Task: estimate the WC result for a TiMoN(1 1 0) slab [I4_1md] (slab thickness = 5.9 Å).
Answer: surface energy 3.07 J/m^2